DFT results

Crystal & Symmetry & Case & Functional & Remark & Average electron effective mass [m0] & experimental value \\
\hline
rhombohedral LiKO8I2 & R-3m & - & GLLB-SC & - & 0.74 & - \\
monoclinic In4P3As & Cm & +1.5% biaxial strain in (001), no Poisson relaxation & rSCAN & - & 0.05 & - \\
tetragonal YOCl & P4/nmm & - & DFT (PBE) & - & 0.53 & - \\
baddeleyite-type TaNO & - & - & DFT (PBE) & - & 0.84 & - \\
tetragonal TiZrSn2O6 & P4mm & - & DFT (r2SCAN) & doubtful & 1.06 & - \\
monoclinic Zn5CdO6 & Cm & uniaxial strain ∥ [100]: +2% & DFT (PBE) & - & 0.09 & - \\
Se5Te & C2 & - & DFT (LDA) & doubtful: the gap is so narrow that the bands may be inverted & 0.06 & - \\
monoclinic SiO2 & Cc & uniaxial strain ∥ [010]: -1.2% & DFT (PBEsol) & - & 0.55 & SiO2 (amorphous): electron mass = 0.5 m_e (film, tunnelling effective mass, thermally grown thin oxide, Fowler-Nordheim tunnelling) \\
Ag2TaNbO6 & R3 & +3.6% biaxial strain in the (0001) plane, other dimensions held & TPSS & - & 0.76 & - \\
monoclinic AlGa5P6 & Cm & uniaxial strain ∥ [010]: -3% & DFT (PBE) & - & 0.34 & - \\
tetragonal ZrHfO4 & P-4m2 & at 3 GPa & DFT (r2SCAN) & - & 0.88 & - \\
orthorhombic Hf3GeO8 & Cmmm & at 12 GPa & DFT (PBEsol) & - & 0.71 & - \\